DFT (PBE) run on Ca2Ag2CTe (space group P-6m2), on the lattice of Sr2Ag2CTe (remark: doubtful) finished: electronic density of states near the Fermi level (within about 0.2 eV) = 0.036 states/eV per atom
LDA (VWN) run on Sr2NbAuO6 (space group Fm-3m) finished: electronic density of states near the Fermi level (within about 0.2 eV) = 0.273 states/eV per atom
DFT (PBE) run on BiVTe4 (space group P2/m), -2.4% biaxial strain in the (001) plane finished: electronic density of states near the Fermi level (within about 0.2 eV) = 0.529 states/eV per atom, near-EF spin polarization = 34.91 %, largest local spin magnetic moment μ_spin = 1.091 μB
DFT (PBEsol) run on Ta2Si3C5 (space group I-4m2), -0.8% biaxial strain in the (001) plane finished: electronic density of states near the Fermi level (within about 0.2 eV) = 0.421 states/eV per atom, E_strain = 1.477 meV/atom, ⟨σ∥⟩ (tension positive) = -2.621 GPa
DFT (r2SCAN) run on Ti2Ta2NbCo5 (space group P4/mmm), (110) biaxial strain, ε∥ = +3%, ε⊥ = 0 finished: electronic density of states near the Fermi level (within about 0.2 eV) = 1.135 states/eV per atom
MS2 run on L10 PtZn, at p = 9 GPa finished: electronic density of states near the Fermi level (within about 0.2 eV) = 0.212 states/eV per atom, average vF = 11.80 10⁵ m/s
DFT (PBEsol) run on NbTa2 (space group P-3m1), lattice fixed to that of NbMo2 finished: electronic density of states near the Fermi level (within about 0.2 eV) = 1.178 states/eV per atom, average vF = 5.470 10⁵ m/s
rSCAN run on Ni2PdIn3 (space group Cmmm) finished: electronic density of states near the Fermi level (within about 0.2 eV) = 0.475 states/eV per atom
DFT-LDA run on AgCuAl (space group P3m1) finished: electronic density of states near the Fermi level (within about 0.2 eV) = 0.297 states/eV per atom, average vF = 9.262 10⁵ m/s
DFT-LDA run on rock-salt VN (space group Fm-3m) finished: electronic density of states near the Fermi level (within about 0.2 eV) = 0.866 states/eV per atom, average vF = 4.325 10⁵ m/s
DFT (PBEsol) run on HfNbN2 (space group C2/m), +1.2% uniaxial strain along [100] finished: electronic density of states near the Fermi level (within about 0.2 eV) = 0.343 states/eV per atom
PW91 run on rock salt scandium arsenide finished: electronic density of states near the Fermi level (within about 0.2 eV) = 0.131 states/eV per atom
WC run on Fe2CoMn (space group P4/mmm), lattice fixed to that of Fe2CoPd finished: electronic density of states near the Fermi level (within about 0.2 eV) = 1.190 states/eV per atom, average vF = 2.430 10⁵ m/s, near-EF spin polarization = 26.03 %, largest local spin magnetic moment μ_spin = 2.571 μB
DFT (PBEsol) run on Ga5N2P3 (space group Imm2) finished: electronic density of states near the Fermi level (within about 0.2 eV) = 0.008 states/eV per atom
DFT (r2SCAN) run on SrCaHfBiO6 (space group F-43m) finished: electronic density of states near the Fermi level (within about 0.2 eV) = 0.215 states/eV per atom
vdW-DF-C09 run on ordered CdS0.25Se0.75 (space group Pmmm) (remark: doubtful) finished: electronic density of states near the Fermi level (within about 0.2 eV) = 0.137 states/eV per atom
optB88-vdW run on Pt2Ga3Sn (space group R3m) finished: electronic density of states near the Fermi level (within about 0.2 eV) = 0.380 states/eV per atom
DFT (r2SCAN) run on BaNbPO2 (space group P4/mmm) finished: electronic density of states near the Fermi level (within about 0.2 eV) = 0.223 states/eV per atom, GH = 75.71 GPa, E_VRH = 190.9 GPa, elastic stiffness constant C11 = 248.9 GPa, elastic stiffness constant C12 = 132.8 GPa, elastic stiffness constant C13 = 48.45 GPa
DFT (PBE) run on rock-salt SiC (space group Fm-3m), +2.4% uniaxial strain along [111] finished: electronic density of states near the Fermi level (within about 0.2 eV) = 0.161 states/eV per atom, average vF = 5.411 10⁵ m/s, uniaxial stress (tension positive) = 14.93 GPa
WC run on SmCrGe3 (space group P63/mmc) finished: electronic density of states near the Fermi level (within about 0.2 eV) = 2.104 states/eV per atom, near-EF spin polarization = 87.48 %, largest local spin magnetic moment μ_spin = 5.502 μB
LAK run on In4As3N (space group P-43m), on the lattice of In4P3N (remark: doubtful) finished: electronic density of states near the Fermi level (within about 0.2 eV) = 0.021 states/eV per atom
DFT-LDA run on bcc iron finished: electronic density of states near the Fermi level (within about 0.2 eV) = 0.992 states/eV per atom, average vF = 4.255 10⁵ m/s, near-EF spin polarization = 35.66 %, GH = 118.8 GPa, E_VRH = 307.7 GPa, elastic stiffness constant C11 = 357.2 GPa [experiment: shear modulus 80 GPa (average value for common material), Young's modulus 211.4 GPa (293 K, soft), C11 230 GPa (single crystal, 300 K)]
rev-vdW-DF2 run on NbBiBr (space group P3m1) finished: electronic density of states near the Fermi level (within about 0.2 eV) = 0.713 states/eV per atom, average vF = 3.609 10⁵ m/s
WC run on orthorhombic platinum silicide (space group Pnma), ε_[100] = +1%, uniaxial finished: electronic density of states near the Fermi level (within about 0.2 eV) = 0.235 states/eV per atom
DFT (PBEsol) run on Pd5PbSi (space group R3m), lattice fixed to that of Pd5PbGe finished: electronic density of states near the Fermi level (within about 0.2 eV) = 0.504 states/eV per atom
DFT (PBEsol) run on HfTi2IrSi4 (space group Pm), -3% (001) biaxial strain finished: electronic density of states near the Fermi level (within about 0.2 eV) = 0.480 states/eV per atom, E_strain = 18.85 meV/atom, ⟨σ∥⟩ (tension positive) = -6.662 GPa
DFT (PBEsol) run on Ni (space group Fm-3m) finished: electronic density of states near the Fermi level (within about 0.2 eV) = 1.631 states/eV per atom, average vF = 2.919 10⁵ m/s, near-EF spin polarization = -79.28 %, GH = 110.8 GPa, E_VRH = 286.0 GPa, elastic stiffness constant C11 = 318.8 GPa [experiment: shear modulus 76 GPa (fcc), Young's modulus 207 GPa, C11 245 GPa (single crystal, 300 K)]
r2SCAN+rVV10 run on gold (space group Im-3m) finished: electronic density of states near the Fermi level (within about 0.2 eV) = 0.270 states/eV per atom, elastic stiffness constant C11 = 153.0 GPa, elastic stiffness constant C12 = 162.6 GPa, elastic stiffness constant C44 = 60.51 GPa
WC run on Co3PdSi4 (space group R3) finished: electronic density of states near the Fermi level (within about 0.2 eV) = 0.424 states/eV per atom
DFT (PBE) run on MnGaGe (space group P4/nmm), -1% biaxial strain in the (100) plane finished: electronic density of states near the Fermi level (within about 0.2 eV) = 0.580 states/eV per atom, largest local spin magnetic moment μ_spin = 1.817 μB, E_strain = 1.233 meV/atom, ⟨σ∥⟩ (tension positive) = -1.388 GPa [experiment: unstrained MnGaGe (Cu2Sb type, P4/nmm): ordered moment 1.66 μB (for Mn, M(I) site)]
PBE+SOC run on ZrMoN2 (space group P-3m1), ε_[1-100] = -2%, uniaxial finished: electronic density of states near the Fermi level (within about 0.2 eV) = 0.314 states/eV per atom, average vF = 3.397 10⁵ m/s
DFT (PBEsol) run on RuCu (space group P-6m2), lattice fixed to that of CoCu finished: electronic density of states near the Fermi level (within about 0.2 eV) = 0.978 states/eV per atom, average vF = 4.547 10⁵ m/s